Computed values

Formula	System	Functional	Remark	Result
Zr<sub>2</sub>Al<sub>2</sub>O<sub>7</sub> in non-crystalline form	one triplet O2 molecule, guest stationary in the most stable position of one cell, its centre 2.23 Å from the nearest atom of the empty glass, nearest guest–host pair O–O at 2.29 Å	r2SCAN+rVV10	a learned potential made the glass; bonds of the glass change; the search can miss sites where the gas takes an electron or reacts	Bader charge of the molecule -0.26 e; share of the free molecule's spin that stays on it 0.87; bond length in the molecule 1.255 Å; largest displacement of an atom of the glass 1.31 Å; strain energy of the glass 0.71 eV; strain energy that stays once the gas is removed 0.12 eV
Nb<sub>2</sub>O<sub>5</sub> in non-crystalline form	one N2 molecule, at one cell's bottleneck, in a ring of 7 Nb and 7 O atoms, centred 2 Å from the nearest atom of the undisturbed glass, closest contact N to O 2.38 Å, at the transition state	r2SCAN+rVV10	a learned potential made the glass; bonds of the glass change; a lower path may be missing	Bader charge of the molecule -0.07 e; bond length in the molecule 1.114 Å; largest displacement of an atom of the glass 1.25 Å; strain energy of the glass 1.54 eV; strain energy that stays once the gas is removed 0.12 eV
amorphous As2Se3	one triplet O2 molecule, at one cell's bottleneck, centred 2.51 Å from the nearest atom of the undisturbed glass, closest contact O to As 2.64 Å, at the transition state	r2SCAN+rVV10	a learned potential made the glass; the search can miss sites where the gas takes an electron or reacts; what the saddle joins is unconfirmed; the barrier is only a lower bound for its path	Bader charge of the molecule -0.20 e; share of the free molecule's spin that stays on it 0.91; bond length in the molecule 1.241 Å; largest displacement of an atom of the glass 0.84 Å; strain energy of the glass 0.61 eV
GeSe<sub>2</sub> in non-crystalline form	one CO2 molecule, static geometry at the minimum-energy site of one simulation cell, centre 1.73 Å from the closest atom of the guest-free glass, closest contact O···Se = 3.04 Å	r2SCAN+rVV10	a learned potential made the glass; counted from a lower form of the glass	Bader charge of the molecule -0.06 e; longest bond length in the molecule 1.172 Å; largest displacement of an atom of the glass 1.88 Å; strain energy of the glass 0.02 eV
amorphous Si<sub>40</sub>O<sub>70</sub> (SiOₓ, x = 1.75)	one HF molecule, static geometry at the minimum-energy site of one simulation cell, centre 2.57 Å from the closest atom of the guest-free glass, closest contact H···O = 1.64 Å	r2SCAN+rVV10	the glass is a bond-switching model	Bader charge of the molecule -0.05 e; bond length in the molecule 0.960 Å; largest displacement of an atom of the glass 0.14 Å; strain energy of the glass 0.09 eV
amorphous Si<sub>30</sub>B<sub>8</sub>O<sub>72</sub> (borosilicate glass, 4 B : 15 Si)	one triplet O2 molecule, at one cell's bottleneck, in a ring of 7 Si, 3 B and 10 O atoms, centred 2.49 Å from the nearest atom of the undisturbed glass, closest contact O to O 2.65 Å, at the transition state	r2SCAN+rVV10	the glass is a bond-switching model; the search can miss sites where the gas takes an electron or reacts	Bader charge of the molecule -0.02 e; share of the free molecule's spin that stays on it 0.99; bond length in the molecule 1.226 Å; largest displacement of an atom of the glass 0.26 Å; strain energy of the glass 0.11 eV
amorphous TiSi2O6	one Cl2 molecule, at one cell's lowest site, centred 3.08 Å from the nearest atom of the undisturbed glass, closest contact Cl to Ti 2.97 Å, at rest	r2SCAN+rVV10	a learned potential made the glass; for the intact gas, which may also react with the glass	Bader charge of the molecule 0.01 e; bond length in the molecule 1.983 Å; largest displacement of an atom of the glass 0.09 Å; strain energy of the glass 0.03 eV